Calculated properties

H2O2/HCl-mediated oxidation of the Ge-Ge bond of GeH(GeH3)2-GeH3 (cluster model for Ge) in water, microsolvated by 3 additional waters, 1 M etchant with its components preassociated, oxidation in a single step; PBE0-D3(BJ)/SMD//B3LYP-D4 (remark: this method missed its lab check); Gibbs free energy of association of the separated reactants into the reactant complex at 25 °C: 26.2 kJ mol⁻¹; TS free energy vs. isolated reactants (2 new Ge-O bonds, Ge-Ge and O-O cleaved, H transfer) at 25 °C: 131.9 kJ mol⁻¹; free energy of the product complex with respect to the isolated reactants at 25 °C: -323.2 kJ mol⁻¹
aqueous cleavage of the Si-Si bond of Si(NH2)3-SiH3 (a cluster model of silicon-rich nitride) by F⁻, extra explicit waters: 3, etchant: 1 M, mechanism: associative; r2SCAN-D4/SMD//B3LYP-D4 (remark: this method missed its lab check); Gibbs free energy of association of the separated reactants into the reactant complex at 25 °C: 25.1 kJ mol⁻¹; G_rel of the 1st TS (forming Si–F bond, 25 °C, zero at separated reactants): 54.3 kJ mol⁻¹; Gibbs energy change from the separated reactants to the first intermediate (adduct) at 25 °C: 37.7 kJ mol⁻¹; ΔG(separated reactants → TS2) for Si–Si bond cleavage at 25 °C: 55.8 kJ mol⁻¹; Gibbs free energy change at 25 °C from the separated reactants to the second intermediate, with the bond broken and a new group bonded to the central atom: 28.0 kJ mol⁻¹; Gibbs free energy of TS3 (H transfer) relative to the separated reactants at 25 °C: 39.3 kJ mol⁻¹
Si–Ge bond cleavage in SiH2(GeH3)-GeH3 (a cluster model of SiGe) by HF2⁻ in aqueous solution, extra explicit waters: 6, etchant: 1 M, mechanism: associative; PBE0-D3(BJ)/SMD//B3LYP-D4 (remark: this method missed its lab check); Gibbs free energy of association of the separated reactants into the reactant complex at 25 °C: 28.3 kJ mol⁻¹; G_rel of the 1st TS (forming Si–F bond, 25 °C, zero at separated reactants): 65.2 kJ mol⁻¹; Gibbs energy change from the separated reactants to the first intermediate (adduct) at 25 °C: 60.2 kJ mol⁻¹; Gibbs free energy change at 25 °C from the separated reactants to the second intermediate, with the bond broken and a new group bonded to the central atom: 90.5 kJ mol⁻¹; INT3 free energy at 25 °C referenced to infinitely separated reactants (after bond scission, with a new group on the reaction center): 88.6 kJ mol⁻¹; free energy of the product complex with respect to the isolated reactants at 25 °C: -19.9 kJ mol⁻¹
Zr–O bond cleavage by F⁻ in the zirconium silicate cluster model ZrF3-OSi(OH)3 in aqueous solution, explicit solvation by 3 further H2O, 1 mol dm⁻³ etchant, mechanism in which the metal first coordinates the new ligand; LC-ωPBE-D3(BJ)/SMD//B3LYP-D4 (remark: this method missed its lab check; includes the metal's uptake of water; the metal may hold too few waters; forms with a further bridge, which can be much lower, were left out); Gibbs free energy of association of the separated reactants into the reactant complex at 25 °C: -76.0 kJ mol⁻¹; G_rel of the 1st TS (forming Zr–F bond, 25 °C, zero at separated reactants): -40.7 kJ mol⁻¹; free-energy difference at 25 °C (first intermediate, with the bond intact and a non-water entering group attached to the metal, minus separated reactants): -96.6 kJ mol⁻¹; Gibbs free energy of TS2 (2 H transfers) relative to the separated reactants at 25 °C: -59.4 kJ mol⁻¹; Gibbs energy of the 2nd intermediate with respect to the infinitely separated reactants at 25 °C (bond retained, new group other than water coordinated to the metal): -70.5 kJ mol⁻¹; free energy of the product complex with respect to the isolated reactants at 25 °C: -76.6 kJ mol⁻¹
aqueous oxidation of the Ge-Ge bond of Ge(OH)2-Ge on an edge of a ten-atom cage cut from germanium and capped with H, as on a (100) face (a cluster model of germanium) by HO2⁻, 3 extra explicit H2O, [etchant] = 1 M, multistep oxidation pathway; ωB97M-V/SMD//B3LYP-D4 (remark: this method missed its lab check); Gibbs free energy of association of the separated reactants into the reactant complex at 25 °C: 6.3 kJ mol⁻¹; G_rel of the 1st TS (forming Ge–O bond, 25 °C, zero at separated reactants): 32.1 kJ mol⁻¹; ΔG(separated reactants → intermediate adduct) at 25 °C: 10.6 kJ mol⁻¹; ΔG(TS2) vs. separated reactants (Ge–O formation, Ge–Ge and O–O scission, H transfer, 25 °C): 67.4 kJ mol⁻¹; free energy of the product complex with respect to the isolated reactants at 25 °C: -356.1 kJ mol⁻¹
water-mediated scission of the Si–O bond in the silicon model cluster Si(SiH3)3–OH in the aqueous phase, in neat water with 3 additional explicit waters, associative route; LC-ωPBE-D3(BJ)/SMD//B3LYP-D4 (remark: this method missed its lab check); Gibbs free energy of association of the separated reactants into the reactant complex at 25 °C: 11.0 kJ mol⁻¹; Gibbs free energy difference ΔG at 25 °C of transition state 1 (Si-O formation accompanied by H transfer) with respect to the sum of the isolated reactants: 103.4 kJ mol⁻¹; ΔG(separated reactants → intermediate adduct) at 25 °C: 99.1 kJ mol⁻¹; Gibbs free energy ΔG at 25 °C of the second transition state, involving cleavage of the Si–O bond and 2 hydrogen transfers, referenced to infinitely separated reactants: 100.4 kJ mol⁻¹; free energy of the product complex with respect to the isolated reactants at 25 °C: 11.8 kJ mol⁻¹
neutral hydrolysis of the Nb–N bond of NbO(OH)2-NHNbO(OH)2 (a model cluster for the oxidized niobium nitride surface) in water, neat H₂O, hydrolytic route, 3 added explicit H₂O; PBE0-D3(BJ)/SMD//B3LYP-D4 (remark: this method missed its lab check; includes the metal's uptake of water; the metal may hold too few waters; forms with a further bridge, which can be much lower, were left out); Gibbs free energy of association of the separated reactants into the reactant complex at 25 °C: -56.9 kJ mol⁻¹; transition-state Gibbs energy with respect to the separated reactants (Nb–N scission, 25 °C): -30.8 kJ mol⁻¹; free energy of the product complex with respect to the isolated reactants at 25 °C: -109.2 kJ mol⁻¹
aqueous cleavage of the Si-O bond of Si(OH)2-O in the ring Si(OH)2O(SiH2O) (a cluster model of strained SiO2) by H3PO4 with H3O⁺, 3 extra explicit H2O, [preassociated etchant] = 1 M, associative mechanism; ωB97M-V/SMD//B3LYP-D4 (remark: this method missed its lab check); Gibbs free energy of association of the separated reactants into the reactant complex at 25 °C: 27.5 kJ mol⁻¹; G_rel of the 1st TS (forming Si–O bond, 25 °C, zero at separated reactants): 33.1 kJ mol⁻¹; ΔG(separated reactants → intermediate adduct) at 25 °C: 9.3 kJ mol⁻¹; G_rel of transition state 2 (H transfer and Si–O bond rupture, 25 °C, zero at the isolated reactants): 11.1 kJ mol⁻¹; free energy of the product complex with respect to the isolated reactants at 25 °C: -68.5 kJ mol⁻¹
breaking of Si-C in Si(OH)-CH2 at a Si4(CH2)6 cage corner, with H on all other corners, by OH⁻ in water, as a cluster model of SiC, extra explicit waters: 3, etchant: 1 M, mechanism: associative; LC-ωPBE-D3(BJ)/SMD//B3LYP-D4 (remark: this method missed its lab check); Gibbs free energy of association of the separated reactants into the reactant complex at 25 °C: 5.1 kJ mol⁻¹; G_rel of the 1st TS (forming Si–O bond, 25 °C, zero at separated reactants): 98.2 kJ mol⁻¹; ΔG(separated reactants → intermediate adduct) at 25 °C: 90.5 kJ mol⁻¹; Gibbs free energy of TS2 (Si–C bond cleavage with H transfer) relative to the separated reactants at 25 °C: 144.1 kJ mol⁻¹; free energy of the product complex with respect to the isolated reactants at 25 °C: -61.5 kJ mol⁻¹
B-O bond-breaking reaction in wet etching of borosilicate glass (modeled as a B(OH)2-OSi(OH)3 cluster) by aqueous HF, without additional explicit water molecules, etchant 1 mol L⁻¹, associative route; ωB97M-V/C-PCM//B3LYP-D4 (remark: this method missed its lab check); Gibbs free energy of association of the separated reactants into the reactant complex at 25 °C: 8.7 kJ mol⁻¹; Gibbs energy change from the separated reactants to the first intermediate (adduct) at 25 °C: 83.8 kJ mol⁻¹; TS2 free energy referenced to the free reactants (H-transfer step, T = 25 °C): 99.4 kJ mol⁻¹; G_rel of intermediate 2 (adduct, 25 °C, reference: reactants at infinite separation): 8.9 kJ mol⁻¹; Gibbs energy ΔG at 25 °C of transition state 3 (boron–oxygen bond cleavage accompanied by hydrogen transfer) referenced to infinitely separated reactants: 105.3 kJ mol⁻¹; free energy of the product complex with respect to the isolated reactants at 25 °C: -3.5 kJ mol⁻¹
SiF3-NHSi(NH2)3 + H2O reaction in aqueous solution (Si–N cleavage, silicon nitride cluster model), in neat water with 3 additional explicit waters, associative route; r2SCAN-D4/SMD//B3LYP-D4 (remark: this method missed its lab check); Gibbs free energy of association of the separated reactants into the reactant complex at 25 °C: 5.8 kJ mol⁻¹; Gibbs energy change from the separated reactants to the first intermediate (adduct) at 25 °C: 0.7 kJ mol⁻¹; G_rel of intermediate 2 (adduct, 25 °C, reference: reactants at infinite separation): -43.3 kJ mol⁻¹; Gibbs free energy of TS3 (H transfer) relative to the separated reactants at 25 °C: -0.4 kJ mol⁻¹; relative Gibbs energy of intermediate 3 (adduct, 25 °C, separated reactants = 0): -25.5 kJ mol⁻¹; relative Gibbs free energy of transition state 4 at 25 °C (Si–N bond cleavage and H transfer, separated reactants = 0): -14.2 kJ mol⁻¹
In–N bond cleavage in In(OH)2(H2O)-NHIn(OH)2(H2O) (a cluster model of InN) by OH⁻ in aqueous solution, hydrolysis reaction, 3 additional explicit waters, etchant concentration 1 mol/L; ωB97M-V/C-PCM//B3LYP-D4 (remark: this method missed its lab check; includes the metal's uptake of water; the metal may hold too few waters; forms with a further bridge, which can be much lower, were left out); Gibbs free energy of association of the separated reactants into the reactant complex at 25 °C: -82.8 kJ mol⁻¹; ΔG_TS (relative to separated reactants, In-N breaking, H transfer, T = 25 °C): -25.0 kJ mol⁻¹; free energy of the product complex with respect to the isolated reactants at 25 °C: -89.9 kJ mol⁻¹
aqueous cleavage of the Si-H bond of Si-H at a corner of a ten-atom cage cut from silicon and capped with H, as on a (111) face (a cluster model of silicon) by water (helped by H3PO4), extra explicit waters: 3, etchant: 1 M, mechanism: associative; ωB97M-V/SMD//B3LYP-D4 (remark: this method missed its lab check); Gibbs free energy of association of the separated reactants into the reactant complex at 25 °C: 24.1 kJ mol⁻¹; ΔG(separated reactants → intermediate adduct) at 25 °C: 154.3 kJ mol⁻¹; relative Gibbs free energy of transition state 2 at 25 °C (Si–H bond cleavage plus 2 H transfers, separated reactants = 0): 161.7 kJ mol⁻¹; free energy of the product complex with respect to the isolated reactants at 25 °C: -15.8 kJ mol⁻¹
NH3-assisted aqueous H2O2 oxidation of Si-H in the Si(SiH3)(OH)2-H model cluster of silicon, 3 extra explicit H2O, preassociated etchant at 1 mol/L, multistep oxidation; ωB97M-V/C-PCM//B3LYP-D4 (remark: this method missed its lab check); Gibbs free energy of association of the separated reactants into the reactant complex at 25 °C: 29.2 kJ mol⁻¹; G_rel of the 1st TS (forming Si–O bond, 25 °C, zero at separated reactants): 55.0 kJ mol⁻¹; ΔG(separated reactants → intermediate adduct) at 25 °C: 27.3 kJ mol⁻¹; Gibbs energy at 25 °C of the second activated complex (formation of H–O, scission of Si–H and O–O, transfer of hydrogen) taking the separated reactants as zero: 79.7 kJ mol⁻¹; free energy of the product complex with respect to the isolated reactants at 25 °C: -422.4 kJ mol⁻¹
Ge-H bond oxidation by aqueous HO2⁻ (SiGe cluster model Ge(SiH3)2(OH)-H), +3 explicit H2O, 1 M etchant, 1-step oxidation; LC-ωPBE-D3(BJ)/SMD//B3LYP-D4 (remark: this method missed its lab check); Gibbs free energy of association of the separated reactants into the reactant complex at 25 °C: 22.4 kJ mol⁻¹; free-energy barrier relative to infinitely separated reactants, Ge-O forms, H-O forms, Ge-H breaks, O-O breaks, H transfer, 25 °C: 138.7 kJ mol⁻¹; free energy of the product complex with respect to the isolated reactants at 25 °C: -357.1 kJ mol⁻¹
aqueous ScCl2(H2O)-OSc(OH)2(H2O) + F⁻ reaction (Sc–O cleavage, Sc2O3 cluster model), explicit solvation by 3 further H2O, 1 mol dm⁻³ etchant, mechanism in which the metal first coordinates the new ligand; ωB97M-V/C-PCM//B3LYP-D4 (remark: this method missed its lab check; includes the metal's uptake of water; the metal may hold too few waters; forms with a further bridge, which can be much lower, were left out); Gibbs free energy of association of the separated reactants into the reactant complex at 25 °C: -137.3 kJ mol⁻¹; G_rel of the 1st TS (forming Sc–F bond, 25 °C, zero at separated reactants): -96.9 kJ mol⁻¹; G(intermediate) − G(separated reactants) at 25 °C (bond intact, new non-aqua ligand on the metal): -179.8 kJ mol⁻¹; G_rel of transition state 2 (H transfer and Sc–O bond rupture, 25 °C, zero at the isolated reactants): -121.2 kJ mol⁻¹; free energy of the product complex with respect to the isolated reactants at 25 °C: -148.7 kJ mol⁻¹